SCAN gives rutile germania [P42/mnm] (remark: doubtful: it includes the strain energy of another functional's geometry) a heat of formation of -1.87 eV/atom. Experiment gives it a formation enthalpy of -580 kJ/mol (α, tetragonal).
SevenNet-0 (machine-learned potential) predicts that trigonal CoCuSbP [P3m1] ((11-20) biaxial strain, ε = +1%) has an energy difference ΔE with respect to the unstrained lattice of 1.229 meV per atom and a mean in-plane stress σ_∥ (positive = tensile) of 1.207 GPa.
LDA predicts that alpha-lead(II) oxide ((001) biaxial strain, ε = +1.5%) (remark: without LO-TO splitting) has a highest optical phonon frequency at Γ of 410 1/cm.
r²SCAN predicts that orthorhombic InAg3O2 [Cmme] (at 8 GPa) has a largest Ag–ligand distance in the first coordination shell of 2.127 Å and a volume change of -15.29 %.
PET-OMAD-S (machine-learned potential) predicts that tetragonal Ba2TiZrO6 [P4/mmm] (at 4.5 GPa) has an average volume per atom of 13.3 Å3/atom.
r²SCAN gives tetragonal ScCu2 [I4/mmm] an a of 3.272 Å, a unit cell dimension c of 8.346 Å, a volumetric mass density of 6.394 g/cm^3 and a ⟨d_NN⟩ of 2.659 Å.
PBEsol predicts that orthorhombic Mg3ZnS3Se [Pmm2] ((001) biaxial strain, ε = -2%) has a largest S–ligand distance in the first coordination shell of 2.447 Å and a strain component in the direction normal to (001) of 2.725 %.
PW91 predicts that an isolated sheet of Bi2InSbTe6 has a theoretical min. direct gap of 0.871 eV.
LDA gives cubic LaAlO3 [Pm-3m] (-4.5% uniaxial strain along [111]) (remark: without LO-TO splitting) a highest optical phonon frequency at Γ of 748 1/cm.
optB88-vdW predicts that rhombohedral Al7As4Sb3 [R3m] ((0001) biaxial strain, ε = -0.5%) has a theoretical min. direct gap of 0.507 eV.
rev-vdW-DF2 predicts that orthorhombic AlBN2 [Pmmn] (at 1.5 GPa) has an a of 2.765 Å, a unit-cell edge length b of 5.270 Å, a unit cell dimension c of 5.055 Å, a volumetric mass density of 2.967 g/cm^3, a ⟨d_NN⟩ of 1.557 Å and a min. N–1NN distance of 1.458 Å.
HSE06 gives an isolated sheet of GeBi2Te4 a theoretical min. direct gap of 1.544 eV.